DFT results

foordite (tin niobate), (0 0 1) surface, O-terminated, with O and O beneath, from the bulk band edges
functional: HSE06
electron affinity: 4.34 eV

Ba$_2$Y$_2$O$_5$ (C2/m), (1 0 0) surface, O-terminated, with Ba beneath, from the bulk band edges
functional: HSE06
electron affinity: -0.21 eV

NiMn(SeO4)2 (P-3m1), (0001) surface, ending in O over half a plane of Mn and Se, from the bulk band edges
functional: HSE06
electron affinity: 3.51 eV

NaMoSbO5 (P21/c), (100) surface, ending in Sb over O, from the bulk band edges
functional: HSE06
electron affinity: 1.83 eV

β-silver gallium oxide, (1 1 0) surface, O-terminated, with Ga and O beneath, from the bulk band edges
functional: HSE06
electron affinity: 5.82 eV

Cu$_6$Zn$_3$Sn$_3$Se$_4$S$_8$ (Cm), (0 1 0) surface, terminated by Cu$_2$S$_2$ (out of Cu$_6$S$_6$), with Zn$_3$Sn$_3$Se$_4$S$_2$ beneath, from the bulk band edges
functional: HSE06
electron affinity: 4.72 eV

K$_2$LiAlH$_6$ (R$\bar{3}$m), (0001) surface, terminated by a half layer of Li, with KH$_3$ beneath, from the bulk band edges
functional: HSE06
electron affinity: -0.49 eV

Fe$_2$O(SO$_4$)$_2$ (C2/m), (1 1 0) surface, terminated by a half layer of O, with O, S, a half layer of O and Fe beneath, from the bulk band edges
functional: r²SCAN+U
electron affinity: 6.24 eV

Tl$_2$Zr$_3$OF$_{12}$ (R$\bar{3}$m), (01$\bar{1}$2) surface, Tl$_2$F$_2$-terminated, with 2 F, Zr, F, TlF$_2$ and F beneath, from the bulk band edges
functional: HSE06
electron affinity: 1.57 eV

BaAu$_2$O$_4$ (I4$_1$/a), (0 0 1) surface, terminated by a half layer of Au, with 2 O beneath, from the bulk band edges
functional: HSE06
electron affinity: 3.40 eV

Sr$_2$PdO$_3$ (Immm), (0 0 1) surface, O-terminated, with Sr beneath, from the bulk band edges
functional: HSE06
electron affinity: 1.83 eV

Hf2Pt2InSb (I-42d), (112) surface, ending in InSb over 2 Pt, from the bulk band edges
functional: r²SCAN
electron affinity: 3.71 eV

alpha-yttrium disilicate (P$\bar{1}$), (0 1 $\bar{1}$) surface, terminated by 3 O, with O beneath, from the bulk band edges
functional: r²SCAN
electron affinity: 2.19 eV

sodium bifluoride (Pnnm), (0 0 1) surface, NaHF$_2$-terminated, with NaHF$_2$ beneath, from the bulk band edges
functional: r²SCAN
electron affinity: 0.61 eV

praseodymium oxyselenide (P$\bar{3}$m1), (0001) surface, O-terminated, with Pr beneath, from the bulk band edges
functional: r²SCAN
remark: 4f levels left out
electron affinity: 2.15 eV

AgGaTeSe (I2$_1$2$_1$2$_1$), (0 1 1) surface, Se-terminated, with Ga beneath, from the bulk band edges
functional: HSE06
electron affinity: 4.47 eV

Bi$_{14}$MoO$_{24}$ (P1), (1 1 2) surface, BiO-terminated, with Bi$_2$O$_2$ and Bi$_2$O$_4$ beneath, from the bulk band edges
functional: r²SCAN
electron affinity: 2.30 eV

MgHg3S4 (P-43m), (100) surface, ending in half a plane of Hg over 2 S, from the bulk band edges
functional: HSE06
electron affinity: 4.87 eV

CrVMoO$_7$ (P$\bar{1}$), (0 1 0) surface, O-terminated, with CrO$_2$ beneath, from the bulk band edges
functional: r²SCAN+U
electron affinity: 4.48 eV

AgGaSeS (Cc), (010) surface, ending in AgSe over Ga, from the bulk band edges
functional: r²SCAN
electron affinity: 4.61 eV

YBiO$_4$ (C2/c), (1 1 0) surface, O-terminated, with Y beneath, from the bulk band edges
functional: r²SCAN
electron affinity: 4.57 eV

SrMnF$_6$ (R$\bar{3}$), (0001) surface, terminated by a half layer of Sr, with 3 F beneath, from the bulk band edges
functional: r²SCAN+U
electron affinity: 5.02 eV

Rb$_2$Se$_5$ (P2$_1$2$_1$2$_1$), (0 0 1) surface, Rb-terminated, with Se beneath, from the bulk band edges
functional: r²SCAN+rVV10
electron affinity: 2.69 eV

barium cuprate (Cmcm), (0 0 1) surface, BaCuO$_2$-terminated, with BaCuO$_2$, pattern: 2 of 2 that end so beneath, from the bulk band edges
functional: r²SCAN
electron affinity: 2.60 eV